crystal & symmetry & theory & result \\
\hline
tetragonal TaMn$_3$Pt$_{12}$ & P4/mmm, #123 & r2SCAN & nearest neighbours (Mn–Pt) 2.73 Å; nearest neighbours (Pt–Pt) 2.76 Å; nearest neighbours (Ta–Pt) 2.76 Å \\
monoclinic Zr$_3$CoSi$_3$ & C2/m, #12 & r2SCAN & nearest neighbours (Co–Si) 2.25 Å; nearest neighbours (Si–Si) 2.41 Å; nearest neighbours (Zr–Si) 2.70 Å \\
monoclinic Sr$_2$CuPtO$_6$ & P2$_1$/c, #14 & r2SCAN & nearest neighbours (Pt–O) 1.98 Å; nearest neighbours (Cu–O) 2.01 Å; nearest neighbours (Sr–O) 2.47 Å \\
monoclinic Sr$_2$AcSbO$_6$ & P2$_1$/c, #14 & r2SCAN & nearest neighbours (Sb–O) 2.00 Å; nearest neighbours (Ac–O) 2.43 Å; nearest neighbours (Sr–O) 2.52 Å \\
orthorhombic AgGa$_4$Te$_7$ & Pmn2$_1$, #31 & r²SCAN+rVV10 & nearest neighbours (Ga–Te) 2.60 Å; nearest neighbours (Ag–Te) 2.69 Å \\
antiperovskite Sc$_3$PbB & - & r2SCAN & nearest neighbours (Sc–B) 2.34 Å; nearest neighbours (Sc–Pb) 3.30 Å \\
tetragonal Mg$_4$RhZn & I4/mcm, #140 & r2SCAN & nearest neighbours (Mg–Rh) 2.68 Å; nearest neighbours (Rh–Zn) 2.77 Å \\
trigonal RbTlMo$_2$O$_8$ & P$\bar{3}$m1, #164 & r2SCAN & nearest neighbours (Mo–O) 1.72 Å; nearest neighbours (Tl–O) 2.21 Å; nearest neighbours (Rb–O) 3.00 Å \\
rhombohedral Li$_4$Np$_3$VSe$_8$ & R$\bar{3}$m, #166 & r2SCAN & nearest neighbours (V–Se) 2.75 Å; nearest neighbours (Li–Se) 2.80 Å; nearest neighbours (Np–Se) 2.88 Å \\
monoclinic Mg$_{16}$Zn$_{12}$Sn & Cm, #8 & r2SCAN & nearest neighbours (Zn–Zn) 2.54 Å; nearest neighbours (Mg–Zn) 2.77 Å; nearest neighbours (Zn–Sn) 2.88 Å; nearest neighbours (Mg–Mg) 2.94 Å \\
tetragonal Sc$_5$PtIn$_4$ & P4/mmm, #123 & r2SCAN & nearest neighbours (Sc–Pt) 2.82 Å; nearest neighbours (Sc–In) 3.13 Å \\
tetragonal MgTi$_2$Pd$_9$ & P4/mmm, #123 & r2SCAN & nearest neighbours (Ti–Pd) 2.67 Å; nearest neighbours (Pd–Pd) 2.73 Å; nearest neighbours (Mg–Pd) 2.77 Å \\
monoclinic ordered PbBr$_{1.5}$Cl$_{0.5}$ & C2/m, #12 & r²SCAN+rVV10 & nearest neighbours (Pb–Cl) 2.94 Å; nearest neighbours (Pb–Br) 2.99 Å \\
SrCu2P4 & Fddd & r2SCAN & nearest neighbours (P–P) 2.17 Å; nearest neighbours (Cu–P) 2.30 Å; nearest neighbours (Sr–P) 3.12 Å \\
CaZrGeO5 & P-1 & r2SCAN & nearest neighbours (Ge–O) 1.74 Å; nearest neighbours (Zr–O) 2.02 Å; nearest neighbours (Ca–O) 2.27 Å \\
C22H22MnN8O6S2 & P-1 & r²SCAN+rVV10 & nearest neighbours (N–H) 1.02 Å; nearest neighbours (C–H) 1.08 Å; nearest neighbours (C–N) 1.32 Å; nearest neighbours (C–C) 1.37 Å; nearest neighbours (O–S) 1.46 Å; nearest neighbours (Mn–O) 2.19 Å \\
rhombohedral MgIn$_6$Ga$_8$ & R$\bar{3}$, #148 & r2SCAN & nearest neighbours (Ga–Ga) 2.58 Å; nearest neighbours (Mg–Ga) 2.81 Å; nearest neighbours (In–Ga) 2.99 Å \\
trigonal Ce2UP3 & P-3m1, no. 164 & r²SCAN+rVV10 & nearest neighbours (U–P) 2.86 Å; nearest neighbours (Ce–P) 2.91 Å \\
CuAl2S4 & Fd-3m & r2SCAN & nearest neighbours (Cu–S) 2.27 Å; nearest neighbours (Al–S) 2.41 Å \\
TlCu3Se2 & C2/m & r2SCAN & nearest neighbours (Cu–Se) 2.38 Å; nearest neighbours (Tl–Se) 3.28 Å \\
trigonal Ba$_3$Ti$_2$NbO$_9$ & P$\bar{3}$m1, #164 & r²SCAN+U & nearest neighbours (Ti–O) 1.99 Å; nearest neighbours (Nb–O) 2.02 Å; nearest neighbours (Ba–O) 2.84 Å \\
SrMgAu & Pnma & r2SCAN & nearest neighbours (Mg–Au) 2.83 Å; nearest neighbours (Sr–Au) 3.25 Å \\
tetragonal Cs$_2$AuHgCl & P4/nmm, #129 & r²SCAN+rVV10 & nearest neighbours (Au–Hg) 3.01 Å; nearest neighbours (Cs–Cl) 3.38 Å \\
CuHPO3·2H2O & P212121 & r2SCAN & nearest neighbours (H–O) 0.97 Å; nearest neighbours (H–P) 1.39 Å; nearest neighbours (P–O) 1.53 Å; nearest neighbours (Cu–O) 1.94 Å \\
RhIrSn4 & P4/mmm & r2SCAN & nearest neighbours (Rh–Sn) 2.75 Å; nearest neighbours (Ir–Sn) 2.76 Å \\
tetragonal CeOF & P4/nmm, #129 & r²SCAN+U & nearest neighbours (Ce–O) 2.37 Å; nearest neighbours (Ce–F) 2.60 Å \\
tetragonal TiMn$_3$Pd$_{12}$ & P4/mmm, #123 & r2SCAN & nearest neighbours (Pd–Pd) 2.73 Å; nearest neighbours (Ti–Pd) 2.73 Å; nearest neighbours (Mn–Pd) 2.75 Å \\
orthorhombic Sc$_5$Hf$_5$Si$_6$ & Amm2, #38 & r2SCAN & nearest neighbours (Sc–Si) 2.70 Å; nearest neighbours (Hf–Si) 2.71 Å \\
monoclinic CaSO$_4$·2H$_2$O & C2/c, #15 & r²SCAN+rVV10 & nearest neighbours (H–O) 0.97 Å; nearest neighbours (S–O) 1.48 Å; nearest neighbours (Ca–O) 2.32 Å \\
orthorhombic ordered Mg$_{0.75}$Zn$_{0.25}$ & Cmcm, #63 & r2SCAN & nearest neighbours (Mg–Zn) 2.80 Å \\
monoclinic C$_{12}$H$_{18}$Br$_4$ & Cc, #9 & r²SCAN+rVV10 & nearest neighbours (C–H) 1.09 Å; nearest neighbours (C–Br) 1.98 Å \\
orthorhombic LaPdAl & Pbcm, #57 & r2SCAN & nearest neighbours (Pd–Al) 2.68 Å; nearest neighbours (La–Pd) 3.03 Å \\